Computed values

rVV10 gives CuAlCOCl4 [P-1] (-0.5% axial strain in the [100] direction) an energy relative to the unstrained cell of 0.035 meV/atom and a uniaxial stress, positive in tension of -0.075 GPa.
PET-OMat-S (machine-learned potential) predicts that BaPdO3 [P6_3mc] (+2.4% axial strain along [11-20] at fixed cross-section) has an energy relative to the unstrained cell of 2.856 meV/atom and a uniaxial stress, positive in tension of 2.292 GPa.
optPBE-vdW predicts that Na2Pd3O4 [Immm] (+2% uniaxial strain along [001]) has an energy relative to the unstrained cell of 1.383 meV/atom and a uniaxial stress, positive in tension of 1.949 GPa.
HSE predicts that In2Ga3As2Sb3 [R3m] ((10-10) biaxial strain, ε = -1%) has an energy relative to the unstrained cell of 2.184 meV/atom and a mean in-plane stress, positive in tension of -1.215 GPa.